Simulation summary

According to r2SCAN, tetragonal BaMgSF$_2$ (P4mm, no. 99) (remark: doubtful) has a hole effective mass (harmonic mean over directions) of 0.810 m_e. At the PBEsol level, NiAs-type chromium monotelluride (remark: without LO-TO splitting) shows a top zone-centre optical mode of 227 cm⁻¹.